1. Mo₃S₅Te (space group #8): GFN1-xTB (tight binding) (remark: doubtful: it relaxed to a cell whose proportions differ from the given one's by over 8%) lowest zone-center optical phonon frequency (negative if imaginary) 108.5 cm⁻¹
2. Ca₂SCl₂ (space group #164): PET-OMat-S+D3(BJ) (machine-learned potential) lowest zone-center optical phonon frequency (negative if imaginary) 92.04 cm⁻¹